formula, symmetry, theory, result, experimental value
low-temperature Na2Ti3Cl8, -, DFT-PBE, crystal density 2.72 g/cm³; energy relative to competing phases 51 meV/atom; cohesive energy (E_coh) 3.86 eV atom⁻¹, -
KAgTe, No. 139, DFT-PBE, crystal density 3.19 g/cm³; energy relative to competing phases 99 meV/atom; cohesive energy (E_coh) 2.50 eV atom⁻¹, -
K2CuMnCl6, Cmc21, r2SCAN+U+rVV10, crystal density 2.93 g/cm³; energy relative to competing phases 18 meV/atom; total DOS at the Fermi energy 0.04 per eV per atom, -
Ba2MgF6, No. 139, DFT-r2SCAN, crystal density 5.15 g/cm³; energy relative to competing phases 6 meV/atom; cohesive energy (E_coh) 5.30 eV atom⁻¹, -
Li2SiS3, No. 36, DFT-r2SCAN, crystal density 1.95 g/cm³; energy relative to competing phases -10 meV/atom; cohesive energy (E_coh) 3.99 eV atom⁻¹, "density 1.97 g/cm³ (equilibrium orthorhombic, calculated from lattice parameters)"
BaTeO3, No. 11, DFT-r2SCAN, crystal density 5.54 g/cm³; energy relative to competing phases -27 meV/atom; cohesive energy (E_coh) 4.66 eV atom⁻¹, -
Mn3ThN4, I-42m, DFT-r2SCAN, crystal density 7.90 g/cm³; cohesive energy (E_coh) 5.21 eV atom⁻¹; total DOS at the Fermi energy 0.287 per eV per atom, -
Rb3GdF6, No. 14, DFT-r2SCAN, crystal density 4.13 g/cm³; cohesive energy (E_coh) 4.67 eV atom⁻¹, -
Cs2CaThO4, No. 10, DFT-r2SCAN, crystal density 6.27 g/cm³; energy relative to competing phases 29 meV/atom; cohesive energy (E_coh) 5.39 eV atom⁻¹, -
ZrNH, No. 64, DFT-r2SCAN, crystal density 4.45 g/cm³; energy relative to competing phases 87 meV/atom; cohesive energy (E_coh) 5.48 eV atom⁻¹, -
LiTiP2S6, No. 149, r2SCAN+rVV10, crystal density 2.56 g/cm³; energy relative to competing phases 34 meV/atom; cohesive energy (E_coh) 4.04 eV atom⁻¹, -
TiNiBC, No. 129, DFT-r2SCAN, crystal density 5.59 g/cm³; energy relative to competing phases 157 meV/atom; cohesive energy (E_coh) 6.32 eV atom⁻¹; total DOS at the Fermi energy 0.49 per eV per atom, -
Li5Sr4Mn2N8, No. 5, DFT-r2SCAN, crystal density 4.20 g/cm³; energy relative to competing phases 25 meV/atom; cohesive energy (E_coh) 3.92 eV atom⁻¹, -
RbSbF6, No. 80, DFT-PBE, crystal density 1.86 g/cm³; energy relative to competing phases 44 meV/atom; cohesive energy (E_coh) 3.81 eV atom⁻¹, -
LaAuSn, No. 189, DFT-r2SCAN, crystal density 9.70 g/cm³; energy relative to competing phases 121 meV/atom; cohesive energy (E_coh) 4.37 eV atom⁻¹; total DOS at the Fermi energy 0.51 per eV per atom, -
Ca2ThTe4, C2/m, r2SCAN+rVV10, crystal density 5.39 g/cm³; cohesive energy (E_coh) 4.59 eV atom⁻¹, -